First-principles data

trigonal PtCo10Fe3 [P3m1, trigonal] by EAM (force field) -> bulk modulus B_0 172 GPa